Simulation summary

glassy InGaZnO₄, O atom (bonded to 2 In and 1 Ga; 3.65 Å from the defect) at an O vacancy holding two H (charge +2; as one H on metal and a hydroxyl; the missing O was bonded to 2 In and 1 Zn; nearest metals In at 2.0 Å, In at 2.3 Å, Zn at 2.7 Å, Ga at 3.4 Å and Ga at 3.6 Å) by r²SCAN (remark: not checked against measurements; a learned potential made the glass; the structure isn't a minimum in HSE06; without the cell's charged background, about 0.2 eV higher per unit of positive charge; with the core hole its sign may differ) -> initial-state O 1s binding-energy shift (relative to its element's mean in the defect-free film) 0.14 eV, initial-state O 1s binding-energy shift (relative to the same atom without the defect) 0.15 eV
amorphous In-Ga-Zn oxide (In:Ga:Zn = 3:1:2), O atom (neighbours Ga at 1.82 Å (which has 4 O), In at 2.13 Å (5 O), In at 2.17 Å (6 O); 2.49 Å from the defect) at interstitial H (charge -1; as H on metal; nearest metals Ga at 1.7 Å, In at 1.9 Å, Zn at 2.2 Å, Ga at 3.0 Å and In at 3.4 Å) by r²SCAN (remark: not checked against measurements; a learned potential made the glass; the structure isn't a minimum in HSE06; usually not the lowest form at this charge; without the cell's charged background, about 0.2 eV higher per unit of positive charge; with the core hole its sign may differ) -> initial-state O 1s binding-energy shift (relative to its element's mean in the defect-free film) -0.66 eV, initial-state O 1s binding-energy shift (relative to the same atom without the defect) -0.48 eV
amorphous oxide with a metal composition of In:Ga:Zn = 3:1:1, O atom (neighbours Ga at 1.88 Å (which has 4 O), Zn at 2.17 Å (4 O), In at 2.20 Å (6 O), In at 2.23 Å (5 O); 2.69 Å from the defect) at an O vacancy (charge +2; the missing O was bonded to 3 In and 1 Ga; nearest metals Ga at 2.1 Å, In at 2.5 Å, In at 2.5 Å, In at 2.7 Å and In at 3.3 Å) by r²SCAN (remark: not checked against measurements; a learned potential made the glass; without the cell's charged background, about 0.2 eV higher per unit of positive charge; with the core hole its sign may differ) -> initial-state O 1s binding-energy shift (relative to its element's mean in the defect-free film) 0.60 eV, initial-state O 1s binding-energy shift (relative to the same atom without the defect) 0.42 eV
amorphous oxide with a metal composition of In:Ga:Zn = 1:3:6, O atom (bonded to 2 Ga and 1 Zn; to 3 Ga and 1 Zn without the defect; 3.55 Å from the defect) at an O vacancy (charge +2; the missing O was bonded to 1 Ga and 2 Zn; nearest metals Ga at 1.8 Å, Zn at 2.6 Å, Zn at 3.0 Å, Zn at 3.3 Å and Zn at 3.5 Å) by r²SCAN (remark: not checked against measurements; a learned potential made the glass; includes a lasting rearrangement of the glass; without the cell's charged background, about 0.2 eV higher per unit of positive charge; with the core hole its sign may differ) -> initial-state O 1s binding-energy shift (relative to its element's mean in the defect-free film) 0.49 eV, initial-state O 1s binding-energy shift (relative to the same atom without the defect) 0.39 eV
amorphous In-Zn mixed oxide with a molar In-to-Zn ratio of 1:5, O atom (bonded to 3 In and 1 Zn; 3.58 Å from the defect) at interstitial H (charge -1; as H on metal; nearest metals Zn at 1.7 Å, Zn at 1.9 Å, In at 2.5 Å, Zn at 2.6 Å and Zn at 2.7 Å) by r²SCAN (remark: not checked against measurements; a learned potential made the glass; usually not the lowest form at this charge; without the cell's charged background, about 0.2 eV higher per unit of positive charge; with the core hole its sign may differ) -> initial-state O 1s binding-energy shift (relative to its element's mean in the defect-free film) 0.06 eV, initial-state O 1s binding-energy shift (relative to the same atom without the defect) 0.07 eV